compound; space group; method; net magnetization [μB/atom]
VMoCo2B6; Amm2; PBE; 0.00
orthorhombic Ti2TaNb intermetallic; No. 65; r2SCAN; 0.54
rhombohedral sodium copper niobium sulfide NaCuNb2S4; No. 160; r2SCAN; 0.00
tetragonal Cd2TeSe; No. 122; r2SCAN; 0.00
Tl3W2Br9; Cm; r2SCAN+rVV10; 0.00
tetragonal lithium copper telluride Li4Cu2Te3; No. 139; r2SCAN+rVV10; 0.00
Nb6GaAl; Pm-3; r2SCAN; 0.00
monoclinic potassium chromium chloride KCrCl3; No. 15; r2SCAN+U+rVV10; 0.00